HSE06 + Boltzmann transport with a constant mean free path run on Tl₃Ca₇N₂ (space group #65), after r2SCAN structural relaxation, unit cell with c < a < b (remark: not checked against measurements) finished: relative resistivity change in a transverse magnetic field (orbital effect, averaged over three axes, B times mean free path of 100 T nm) = 3.0 %, relative resistivity change in a transverse magnetic field (orbital effect, averaged over three axes, B times mean free path of 1000 T nm) = 51 %, longitudinal orbital MR (three-axis average, field × mean free path = 100 T nm) = 0.71 %, longitudinal orbital MR (three-axis average, field × mean free path = 1000 T nm) = 6.9 %
r2SCAN + SOC + Boltzmann transport with a constant mean free path run on CsCl-type OsTi, cell and coordinates from the r²SCAN meta-GGA (remark: not checked against measurements) finished: relative resistivity change in a transverse magnetic field (orbital effect, averaged over three axes, B times mean free path of 100 T nm) = 0.57 %, relative resistivity change in a transverse magnetic field (orbital effect, averaged over three axes, B times mean free path of 1000 T nm) = 38 %, longitudinal orbital MR (three-axis average, field × mean free path = 100 T nm) = 0.012 %, longitudinal orbital MR (three-axis average, field × mean free path = 1000 T nm) = 0.23 %
r2SCAN + SOC + Boltzmann transport with a constant mean free path run on CaAuSn (space group Imm2), r2SCAN structure, axes a < b < c (remark: not checked against measurements) finished: relative resistivity change in a transverse magnetic field (orbital effect, averaged over three axes, B times mean free path of 100 T nm) = 1.3 %, relative resistivity change in a transverse magnetic field (orbital effect, averaged over three axes, B times mean free path of 1000 T nm) = 34 %, longitudinal orbital MR (three-axis average, field × mean free path = 100 T nm) = 0.34 %, longitudinal orbital MR (three-axis average, field × mean free path = 1000 T nm) = 6.3 %
HSE06 + Boltzmann transport with a constant mean free path run on CoV₃ (space group #223), cell and coordinates from the r²SCAN meta-GGA (remark: not checked against measurements) finished: relative resistivity change in a transverse magnetic field (orbital effect, averaged over three axes, B times mean free path of 100 T nm) = 1.3 %, relative resistivity change in a transverse magnetic field (orbital effect, averaged over three axes, B times mean free path of 1000 T nm) = 39 %, longitudinal orbital MR (three-axis average, field × mean free path = 100 T nm) = 0.28 %, longitudinal orbital MR (three-axis average, field × mean free path = 1000 T nm) = 3.5 %
HSE06 + Boltzmann transport with a constant mean free path run on Pt₃NaO₄ (space group #223), cell and coordinates from the r²SCAN meta-GGA (remark: not checked against measurements) finished: relative resistivity change in a transverse magnetic field (orbital effect, averaged over three axes, B times mean free path of 100 T nm) = 1.3 %, relative resistivity change in a transverse magnetic field (orbital effect, averaged over three axes, B times mean free path of 1000 T nm) = 33 %, longitudinal orbital MR (three-axis average, field × mean free path = 100 T nm) = 0.16 %, longitudinal orbital MR (three-axis average, field × mean free path = 1000 T nm) = 1.9 %
r2SCAN + Boltzmann transport with a constant mean free path run on LaRuGe3 (space group I4mm), r2SCAN structure (remark: not checked against measurements) finished: relative resistivity change in a transverse magnetic field (orbital effect, averaged over three axes, B times mean free path of 100 T nm) = 0.50 %, relative resistivity change in a transverse magnetic field (orbital effect, averaged over three axes, B times mean free path of 1000 T nm) = 25 %, longitudinal orbital MR (three-axis average, field × mean free path = 100 T nm) = 0.15 %, longitudinal orbital MR (three-axis average, field × mean free path = 1000 T nm) = 6.5 %
r2SCAN + Boltzmann transport with a constant mean free path run on pyrite-type PdSb₂, cell and coordinates from the r²SCAN meta-GGA (remark: not checked against measurements) finished: relative resistivity change in a transverse magnetic field (orbital effect, averaged over three axes, B times mean free path of 100 T nm) = 3.7 %, relative resistivity change in a transverse magnetic field (orbital effect, averaged over three axes, B times mean free path of 1000 T nm) = 120 %, longitudinal orbital MR (three-axis average, field × mean free path = 100 T nm) = 0.92 %, longitudinal orbital MR (three-axis average, field × mean free path = 1000 T nm) = 11 %
r2SCAN + Boltzmann transport with a constant mean free path run on Pt₄Na₃Ge₄ (space group #217), cell and coordinates from the r²SCAN meta-GGA (remark: not checked against measurements) finished: relative resistivity change in a transverse magnetic field (orbital effect, averaged over three axes, B times mean free path of 100 T nm) = 2.5 %, relative resistivity change in a transverse magnetic field (orbital effect, averaged over three axes, B times mean free path of 1000 T nm) = 35 %, longitudinal orbital MR (three-axis average, field × mean free path = 100 T nm) = 1.4 %, longitudinal orbital MR (three-axis average, field × mean free path = 1000 T nm) = 17 %
HSE06 + Boltzmann transport with a constant mean free path run on CsCl-type LaZn (space group Pm-3m), r2SCAN structure (remark: not checked against measurements; the lattice has imaginary phonons at 295 K in one or more functionals) finished: relative resistivity change in a transverse magnetic field (orbital effect, averaged over three axes, B times mean free path of 100 T nm) = 0.50 %, relative resistivity change in a transverse magnetic field (orbital effect, averaged over three axes, B times mean free path of 1000 T nm) = 12 %, longitudinal orbital MR (three-axis average, field × mean free path = 100 T nm) = 0.18 %, longitudinal orbital MR (three-axis average, field × mean free path = 1000 T nm) = 3.1 %
PBEsol + Boltzmann transport with a constant mean free path run on D024 Pd₃Hf, cell and coordinates from the r²SCAN meta-GGA (remark: not checked against measurements) finished: relative resistivity change in a transverse magnetic field (orbital effect, averaged over three axes, B times mean free path of 100 T nm) = 0.82 %, relative resistivity change in a transverse magnetic field (orbital effect, averaged over three axes, B times mean free path of 1000 T nm) = 39 %, longitudinal orbital MR (three-axis average, field × mean free path = 100 T nm) = 0.13 %, longitudinal orbital MR (three-axis average, field × mean free path = 1000 T nm) = 3.2 %
LAK + Boltzmann transport with a constant mean free path run on NiCaGe (space group #129), cell and coordinates from the r²SCAN meta-GGA (remark: not checked against measurements) finished: relative resistivity change in a transverse magnetic field (orbital effect, averaged over three axes, B times mean free path of 100 T nm) = 1.2 %, relative resistivity change in a transverse magnetic field (orbital effect, averaged over three axes, B times mean free path of 1000 T nm) = 34 %, longitudinal orbital MR (three-axis average, field × mean free path = 100 T nm) = 0.60 %, longitudinal orbital MR (three-axis average, field × mean free path = 1000 T nm) = 14 %
r2SCAN + Boltzmann transport with a constant mean free path run on SnP3 (space group R-3m), r2SCAN structure (remark: not checked against measurements) finished: relative resistivity change in a transverse magnetic field (orbital effect, averaged over three axes, B times mean free path of 100 T nm) = 0.51 %, relative resistivity change in a transverse magnetic field (orbital effect, averaged over three axes, B times mean free path of 1000 T nm) = 21 %, longitudinal orbital MR (three-axis average, field × mean free path = 100 T nm) = 0.30 %, longitudinal orbital MR (three-axis average, field × mean free path = 1000 T nm) = 15 %
HSE06 + Boltzmann transport with a constant mean free path run on In₂PdLi (space group #225), cell and coordinates from the r²SCAN meta-GGA (remark: not checked against measurements) finished: relative resistivity change in a transverse magnetic field (orbital effect, averaged over three axes, B times mean free path of 100 T nm) = 0.72 %, relative resistivity change in a transverse magnetic field (orbital effect, averaged over three axes, B times mean free path of 1000 T nm) = 22 %, longitudinal orbital MR (three-axis average, field × mean free path = 100 T nm) = 0.45 %, longitudinal orbital MR (three-axis average, field × mean free path = 1000 T nm) = 16 %
r2SCAN + Boltzmann transport with a constant mean free path run on Ni3Pb2S2 (space group R-3m), r2SCAN structure (remark: not checked against measurements) finished: relative resistivity change in a transverse magnetic field (orbital effect, averaged over three axes, B times mean free path of 100 T nm) = 3.1 %, relative resistivity change in a transverse magnetic field (orbital effect, averaged over three axes, B times mean free path of 1000 T nm) = 100 %, longitudinal orbital MR (three-axis average, field × mean free path = 100 T nm) = 1.3 %, longitudinal orbital MR (three-axis average, field × mean free path = 1000 T nm) = 22 %
LAK + Boltzmann transport with a constant mean free path run on BaNi2Si2 (space group Cmcm), r2SCAN structure, axes b < a < c (remark: not checked against measurements) finished: relative resistivity change in a transverse magnetic field (orbital effect, averaged over three axes, B times mean free path of 100 T nm) = 1.1 %, relative resistivity change in a transverse magnetic field (orbital effect, averaged over three axes, B times mean free path of 1000 T nm) = 18 %, longitudinal orbital MR (three-axis average, field × mean free path = 100 T nm) = 0.53 %, longitudinal orbital MR (three-axis average, field × mean free path = 1000 T nm) = 6.6 %
r2SCAN + Boltzmann transport with a constant mean free path run on KRh2As2 (space group I4/mmm), r2SCAN structure (remark: not checked against measurements) finished: relative resistivity change in a transverse magnetic field (orbital effect, averaged over three axes, B times mean free path of 100 T nm) = 1.6 %, relative resistivity change in a transverse magnetic field (orbital effect, averaged over three axes, B times mean free path of 1000 T nm) = 45 %, longitudinal orbital MR (three-axis average, field × mean free path = 100 T nm) = 0.26 %, longitudinal orbital MR (three-axis average, field × mean free path = 1000 T nm) = 8.7 %
r2SCAN + Boltzmann transport with a constant mean free path run on Pd3In (space group Pm-3m), r2SCAN structure (remark: not checked against measurements) finished: relative resistivity change in a transverse magnetic field (orbital effect, averaged over three axes, B times mean free path of 100 T nm) = 1.4 %, relative resistivity change in a transverse magnetic field (orbital effect, averaged over three axes, B times mean free path of 1000 T nm) = 38 %, longitudinal orbital MR (three-axis average, field × mean free path = 100 T nm) = 0.66 %, longitudinal orbital MR (three-axis average, field × mean free path = 1000 T nm) = 13 %
r2SCAN + SOC + Boltzmann transport with a constant mean free path run on parkerite (Bi₂Ni₃S₂), structure relaxed with r2SCAN, axes chosen so that a > b > c (remark: not checked against measurements) finished: relative resistivity change in a transverse magnetic field (orbital effect, averaged over three axes, B times mean free path of 100 T nm) = 1.3 %, relative resistivity change in a transverse magnetic field (orbital effect, averaged over three axes, B times mean free path of 1000 T nm) = 47 %, longitudinal orbital MR (three-axis average, field × mean free path = 100 T nm) = 0.65 %, longitudinal orbital MR (three-axis average, field × mean free path = 1000 T nm) = 17 %
r2SCAN + Boltzmann transport with a constant mean free path run on D022 VAl₃, cell and coordinates from the r²SCAN meta-GGA (remark: not checked against measurements) finished: relative resistivity change in a transverse magnetic field (orbital effect, averaged over three axes, B times mean free path of 100 T nm) = 2.9 %, relative resistivity change in a transverse magnetic field (orbital effect, averaged over three axes, B times mean free path of 1000 T nm) = 97 %, longitudinal orbital MR (three-axis average, field × mean free path = 100 T nm) = 0.65 %, longitudinal orbital MR (three-axis average, field × mean free path = 1000 T nm) = 10 %
LAK + Boltzmann transport with a constant mean free path run on Sn₆Zn₃Ca₂ (space group #63), after r2SCAN structural relaxation, unit cell with c < a < b (remark: not checked against measurements) finished: relative resistivity change in a transverse magnetic field (orbital effect, averaged over three axes, B times mean free path of 100 T nm) = 9.4 %, relative resistivity change in a transverse magnetic field (orbital effect, averaged over three axes, B times mean free path of 1000 T nm) = 180 %, longitudinal orbital MR (three-axis average, field × mean free path = 100 T nm) = 4.3 %, longitudinal orbital MR (three-axis average, field × mean free path = 1000 T nm) = 55 %
r2SCAN + SOC + Boltzmann transport with a constant mean free path run on Pt₁₁Zr₉ (space group #87), cell and coordinates from the r²SCAN meta-GGA (remark: not checked against measurements) finished: relative resistivity change in a transverse magnetic field (orbital effect, averaged over three axes, B times mean free path of 100 T nm) = 3.2 %, relative resistivity change in a transverse magnetic field (orbital effect, averaged over three axes, B times mean free path of 1000 T nm) = 84 %, longitudinal orbital MR (three-axis average, field × mean free path = 100 T nm) = 1.5 %, longitudinal orbital MR (three-axis average, field × mean free path = 1000 T nm) = 30 %
r2SCAN + Boltzmann transport with a constant mean free path run on CdY₂Ge₂ (space group #127), cell and coordinates from the r²SCAN meta-GGA (remark: not checked against measurements) finished: relative resistivity change in a transverse magnetic field (orbital effect, averaged over three axes, B times mean free path of 100 T nm) = 2.2 %, relative resistivity change in a transverse magnetic field (orbital effect, averaged over three axes, B times mean free path of 1000 T nm) = 56 %, longitudinal orbital MR (three-axis average, field × mean free path = 100 T nm) = 0.90 %, longitudinal orbital MR (three-axis average, field × mean free path = 1000 T nm) = 17 %
r2SCAN + Boltzmann transport with a constant mean free path run on half-Heusler MgNiBi (space group F-43m), r2SCAN structure (remark: not checked against measurements) finished: relative resistivity change in a transverse magnetic field (orbital effect, averaged over three axes, B times mean free path of 100 T nm) = 0.85 %, relative resistivity change in a transverse magnetic field (orbital effect, averaged over three axes, B times mean free path of 1000 T nm) = 21 %, longitudinal orbital MR (three-axis average, field × mean free path = 100 T nm) = 1.1 %, longitudinal orbital MR (three-axis average, field × mean free path = 1000 T nm) = 20 %
r2SCAN + Boltzmann transport with a constant mean free path run on Hg₇K₂ (space group #164), cell and coordinates from the r²SCAN meta-GGA (remark: not checked against measurements) finished: relative resistivity change in a transverse magnetic field (orbital effect, averaged over three axes, B times mean free path of 100 T nm) = 3.0 %, relative resistivity change in a transverse magnetic field (orbital effect, averaged over three axes, B times mean free path of 1000 T nm) = 67 %, longitudinal orbital MR (three-axis average, field × mean free path = 100 T nm) = 1.3 %, longitudinal orbital MR (three-axis average, field × mean free path = 1000 T nm) = 21 %